formula & system & theory & remark & result \\
\hline
[Co(NH3)3(H2O)3]³⁺(aq) & octahedral, singlet & ωB97M-V/SMD//B3LYP-D4 with no outer waters & a species may have a lower form & Co-NH3 bond order (Wiberg) 0.50; WBI for the Co–O_water bond 0.27 \\
aqueous [Co(NH3)6]³⁺ & octahedral, singlet & ωB97M-V/SMD//B3LYP-D4 with no outer waters & - & Co-NH3 bond order (Wiberg) 0.40 \\